* wurtzite AlSb: RPBE+D3 single-crystal elastic constant C33 113.2 GPa, single-crystal elastic constant C44 23.46 GPa